According to vdW-DF, Al2GaInN4 in P-42m (+1% biaxial strain in the (001) plane) has a ΔE vs. the undeformed cell of 1.500 meV/atom and an average of the two in-plane principal stresses (tension taken as positive) of 1.863 GPa.

According to MACE-MPA-0 (machine-learned potential), ordered In0.5Ga0.5Te in I4/mcm (-0.5% uniaxial strain along [100]) has a ΔE vs. the undeformed cell of 0.058 meV/atom and a σ_uniaxial (tensile > 0) of -0.118 GPa.

At the DFT-PBEsol level, AcNaSbH in P-6m2 (-1% uniaxial strain along [0001]) shows a ΔE vs. the undeformed cell of 0.614 meV/atom and a σ_uniaxial (tensile > 0) of -0.867 GPa.

According to DFT-r2SCAN, ZnSe in P3m1 (+3% biaxial strain in the (0001) plane, other dimensions held) has a ΔE vs. the undeformed cell of 18.68 meV/atom and an average of the two in-plane principal stresses (tension taken as positive) of 4.095 GPa.

At the PET-MAD-S 1.6+D3(BJ) (machine-learned potential) level, α-CoNaO2 (+1% biaxial strain in the (0001) plane) shows a ΔE vs. the undeformed cell of 2.189 meV/atom and an average of the two in-plane principal stresses (tension taken as positive) of 3.766 GPa.

According to DFT-r2SCAN, TeSeO6 in R-3 (+1.2% uniaxial strain along [0001]) has a ΔE vs. the undeformed cell of 1.216 meV/atom and a σ_uniaxial (tensile > 0) of 3.140 GPa.

According to SCAN, RuTaAs in F-43m (+3% biaxial strain in the (111) plane) has a ΔE vs. the undeformed cell of 33.73 meV/atom and an average of the two in-plane principal stresses (tension taken as positive) of 10.04 GPa.

At the PET-OMat-S (machine-learned potential) level, anti-K2NiF4-type Bi2Ca4O (+3% shear strain between [100] and [001]) shows a ΔE vs. the undeformed cell of 1.902 meV/atom and a τ_shear of 0.759 GPa.

According to DFT (LDA), ordered In0.5Ga0.5Sb in P-4m2 (+1.8% shear strain between [110] and [001]) has a ΔE vs. the undeformed cell of 0.951 meV/atom and a τ_shear of 0.563 GPa.

At the rSCAN level, Rb2SeBr4 in I4/mmm (+1% biaxial strain in the (110) plane) shows a ΔE vs. the undeformed cell of 0.351 meV/atom and an average of the two in-plane principal stresses (tension taken as positive) of 0.179 GPa.

According to optPBE-vdW, GaInO3 II (+1.6% biaxial strain in the (11-20) plane, other dimensions held) has a ΔE vs. the undeformed cell of 6.402 meV/atom and an average of the two in-plane principal stresses (tension taken as positive) of 5.521 GPa.

According to DFT-r2SCAN, In6P4SbAs in Cm (+3% biaxial strain in the (010) plane, other dimensions held) has a ΔE vs. the undeformed cell of 20.86 meV/atom and an average of the two in-plane principal stresses (tension taken as positive) of 3.783 GPa.

According to PET-OMAD-S (machine-learned potential), CaSr2BaSe4 in Cmmm (+1.5% biaxial strain in the (010) plane) has a ΔE vs. the undeformed cell of 4.288 meV/atom and an average of the two in-plane principal stresses (tension taken as positive) of 1.480 GPa.

At the PET-OMat-S (machine-learned potential) level, Zn2MgS3 in P3m1 (-0.5% biaxial strain in the (0001) plane) shows a ΔE vs. the undeformed cell of 0.430 meV/atom and an average of the two in-plane principal stresses (tension taken as positive) of -0.652 GPa.

At the SevenNet-l3i5 (machine-learned potential) level, CuNiZrSi2 in I-4m2 (-2.4% uniaxial strain along [100]) shows a ΔE vs. the undeformed cell of 2.904 meV/atom and a σ_uniaxial (tensile > 0) of -2.650 GPa.

At the PET-MAD-S 1.6 (machine-learned potential) level, GaAlAs2 in P3m1 (+1.5% biaxial strain in the (0001) plane) shows a ΔE vs. the undeformed cell of 4.956 meV/atom and an average of the two in-plane principal stresses (tension taken as positive) of 2.260 GPa.